HSE06 (partly with r²SCAN force constants) + T-matrix and Boltzmann transport gives a W_{Si} center in 3C-SiC [F4̄3m] (neutral, 2 unpaired electrons, 1e20 defects/cm³) (remark: the same calculation in r2SCAN missed its lab check; leaves out scattering by the defect's spin or reorientation; from a small supercell, whose images affect the defect strongly) a LTC at 300 K with a 20 nm boundary MFP of 31.7 W/(m K), a LTC at 300 K with a 100 nm boundary MFP of 72.1 W/(m K) and a LTC at 300 K with a 1000 nm boundary MFP of 115 W/(m K).

r²SCAN + T-matrix and Boltzmann transport predicts that H on N's site in beta-Si3N4 [P63/m] (2c (on the threefold axis) N site, charge -2, H relaxed off the site, like an interstitial beside a vacancy, no free-carrier scattering, 1e20 defects/cm³) (remark: this method missed its lab check on dopants that give free carriers; the defect's scattering is probably a little low; this method makes the pure crystal's conductivity far too high) has a lattice thermal conductivity perpendicular to the c axis at 300 K of 75.3 W/(m K) and a phonon thermal conductivity parallel to the c-axis at T = 300 K of 143 W/(m K).

r²SCAN + T-matrix and Boltzmann transport gives a W_{In} center in ZnInGaO₄ [R3m] (ordered model, charge +2, 1 unpaired electron, no free-carrier scattering, 1e20 defects/cm³, averaged over directions) (remark: this method missed its lab check on dopants that give free carriers; leaves out scattering by the defect's spin or reorientation; the change in the bonds probably reaches beyond the atoms calculated; the real, disordered material conducts heat much less well) a lattice thermal conductivity κ_L at 300 K in the mass-only approximation for defect scattering of 22.2 W/(m K).